Relaxed structures from a DFT study of B at the coincidence interface of Ir(111) with N-terminated WC-type TaN(0001)

They can include metastable forms and reference structures, such as a clean host or a free molecule. Learned potentials proposed many of the starting structures, and made any amorphous part.

A slab (BIr92N52Ta39), relaxed in r2SCAN with the first 42 atoms held:
184
Lattice="10.8748 0 0 -5.4374 9.4178 0 0 0 33.91" pbc="T T F"
Ta 2.518 2.429 13.333
Ta 5.437 3.144 13.303
Ta 8.373 3.817 13.319
Ta 0.431 4.548 13.342
Ta 3.359 5.335 13.327
Ta 6.307 6.026 13.291
Ta -1.634 6.714 13.327
Ta -3.7 8.926 13.334
Ta 4.614 0.254 13.359
Ta 7.546 0.942 13.377
Ta -0.363 1.655 13.379
Ta 1.271 7.481 13.382
Ta 4.24 8.224 13.37
N 5.052 4.891 14.431
N -2.933 5.482 14.431
N 1.413 1.151 14.546
N 4.171 2.059 14.496
N 7.041 2.669 14.458
N -0.926 3.288 14.507
N 2.119 4.188 14.505
N -0.013 6.172 14.508
N 3.01 7.044 14.493
N 6.004 7.678 14.458
N -2.02 8.349 14.47
N 9.274 0.473 14.604
N 0.789 9.212 14.569
Ir 5.238 0.463 16.293
Ir -0.283 5.341 16.341
Ir 3.671 7.456 16.347
Ir 2.227 0.54 16.417
Ir 7.886 0.484 16.431
Ir 10.448 0.524 16.398
Ir 3.841 2.701 16.404
Ir 6.597 2.845 16.402
Ir -1.568 2.986 16.433
Ir 2.414 5.045 16.368
Ir 5.122 5.132 16.416
Ir -3.023 5.276 16.419
Ir 6.372 7.576 16.43
Ir -1.763 7.695 16.357
Ir 1.035 7.58 16.478
Ir 1.052 2.857 16.555
N 9.226 0.483 6.527
N 1.279 1.205 6.517
N 4.205 1.928 6.51
N 7.135 2.653 6.512
N -0.811 3.379 6.517
N 2.118 4.103 6.511
N 5.044 4.825 6.499
N -2.903 5.549 6.502
N 0.025 6.276 6.518
N 2.954 7.001 6.521
N 5.879 7.722 6.51
N -2.07 8.447 6.513
N 0.858 9.174 6.527
Ta 4.619 0.231 7.51
Ta 7.551 0.958 7.52
Ta -0.394 1.684 7.52
Ta 2.531 2.405 7.506
Ta 5.458 3.126 7.494
Ta 8.393 3.853 7.498
Ta 0.45 4.579 7.508
Ta 3.373 5.303 7.5
Ta 6.297 6.027 7.487
Ta -1.647 6.752 7.499
Ta 1.284 7.479 7.519
Ta 4.206 8.209 7.516
Ta -3.747 8.929 7.505
N 9.227 0.471 9.108
N 1.277 1.196 9.098
N 4.204 1.915 9.088
N 7.136 2.632 9.09
N -0.809 3.36 9.096
N 2.111 4.094 9.09
N 5.038 4.82 9.076
N -2.897 5.538 9.078
N 0.032 6.268 9.096
N 2.949 7.003 9.1
N 5.878 7.726 9.088
N -2.06 8.442 9.091
N 0.866 9.162 9.107
Ta 5.459 3.126 10.446
Ta 6.299 6.028 10.439
Ta 4.627 0.231 10.468
Ta 7.555 0.95 10.48
Ta -0.391 1.675 10.481
Ta 2.531 2.406 10.462
Ta 8.392 3.844 10.452
Ta 0.442 4.574 10.464
Ta 3.365 5.307 10.454
Ta -1.644 6.749 10.454
Ta 1.28 7.476 10.481
Ta 4.209 8.203 10.474
Ta -3.735 8.926 10.46
N 5.034 4.828 11.832
N -2.899 5.535 11.834
N 9.237 0.465 11.908
N 1.288 1.196 11.873
N 4.203 1.928 11.863
N 7.131 2.625 11.857
N -0.815 3.352 11.87
N 2.102 4.104 11.861
N 0.027 6.265 11.88
N 2.942 7.003 11.88
N 5.889 7.721 11.853
N -2.051 8.447 11.861
N 0.861 9.168 11.909
Ir 2.423 2.055 18.637
Ir 5.157 2.052 18.584
Ir 7.866 2.095 18.606
Ir 1.046 4.444 18.621
Ir 3.783 4.393 18.593
Ir 6.495 4.431 18.58
Ir -1.67 4.476 18.607
Ir 2.401 6.747 18.593
Ir -3.05 6.805 18.588
Ir -0.337 6.806 18.603
Ir 5.1 6.757 18.59
Ir -4.437 9.127 18.626
Ir 1.055 9.143 18.604
Ir 3.757 9.124 18.623
Ir -1.694 9.15 18.569
Ir -0.323 2.086 18.655
Ir 1.046 1.29 20.843
Ir 3.77 1.276 20.808
Ir 6.478 1.279 20.815
Ir 9.192 1.296 20.839
Ir 2.413 3.635 20.809
Ir 5.13 3.635 20.812
Ir 7.841 3.647 20.812
Ir -0.311 3.661 20.834
Ir -1.679 6.01 20.835
Ir 1.051 5.996 20.83
Ir 3.761 5.986 20.811
Ir 6.48 5.995 20.81
Ir 5.112 8.34 20.836
Ir -3.034 8.353 20.815
Ir -0.314 8.354 20.829
Ir 2.4 8.351 20.818
Ir 5.128 0.489 23.045
Ir 3.768 2.856 23.036
Ir 6.482 2.858 23.036
Ir 9.204 2.85 23.048
Ir -0.318 5.213 23.048
Ir 5.126 5.202 23.031
Ir 7.85 5.217 23.049
Ir 3.762 7.558 23.039
Ir 6.482 7.564 23.041
Ir 2.412 0.508 23.053
Ir 7.837 0.498 23.054
Ir 10.561 0.498 23.085
Ir 1.042 2.852 23.055
Ir 2.388 5.214 23.051
Ir -1.687 7.57 23.056
Ir 1.046 7.566 23.058
Ir 2.419 2.088 25.247
Ir 7.829 2.083 25.248
Ir 5.12 6.762 25.226
Ir -4.384 9.133 25.233
Ir 3.752 9.128 25.234
Ir -0.317 2.071 25.251
Ir 5.124 2.066 25.256
Ir 3.781 4.421 25.263
Ir 6.466 4.423 25.262
Ir -1.711 4.452 25.267
Ir 1.078 4.454 25.268
Ir -3.012 6.789 25.276
Ir -0.317 6.818 25.326
Ir 2.38 6.786 25.274
Ir -1.645 9.097 25.293
Ir 1.015 9.095 25.301
B -0.315 5.373 26.701
Ir 1.093 1.289 27.416
Ir 3.811 1.301 27.378
Ir 6.433 1.302 27.38
Ir 9.156 1.29 27.417
Ir 2.498 3.65 27.389
Ir 7.748 3.652 27.389
Ir 3.763 5.944 27.375
Ir 6.481 5.947 27.373
Ir 5.122 8.331 27.414
Ir -3.142 8.379 27.384
Ir 2.51 8.378 27.383
Ir -0.314 3.511 27.452
